crystal; symmetry; system; functional; density of states within about 0.2 eV of the Fermi energy [states/eV per atom]
monoclinic intermetallic ZrAg₅; C2/m, monoclinic; (100) surface plane, 13.1 Å film; optB88-vdW; 0.553
TaCo2Ga; Fm-3m; (110) surface, 6.2 Å film; WC; 0.829
Ta₄WC₅ (tantalum tungsten carbide); -; (100) thin film, about 14 Å thick ({211} on the underlying cubic axes), with Nb for the outermost Ta; GGA-PBEsol; 0.458
rhombohedral Ta₃TiC₄ (tantalum titanium carbide); R3̄m, rhombohedral; (112̄0) surface plane, 6.2 Å film; r²SCAN; 0.420
MoPt5Cu4; P4/mmm; (110) surface, 7.8 Å film; r²SCAN; 0.696
hexagonal CaCu₂Ge (calcium copper germanide); P6₃/mmc, hexagonal; -; HSE; 0.273
hexagonal Ge1 Hf3 Si2 Ti3; P6̄2m, hexagonal; -; r²SCAN; 0.492
tetragonal NbNiGe (niobium nickel germanide); I4/mmm, tetragonal; (001) surface plane, 19.3 Å film; r2SCAN-L; 0.694